Computed values

Within optB86b-vdW, a bilayer of GaSe-type Ga2SSe (S-Ga-Ga-Se from the bottom) on HfS2 midway between AbC AccA and AbC BaaB stacking (sites lettered from the bottom, anions in capitals, strained to a common lattice) (remark: not checked against measurements; sensitive to the choice of valence shells) is found to have an energy relative to AbC AccA stacking of 17.82 meV per unit cell and an interlayer distance between facing atomic planes of 3.163 Å.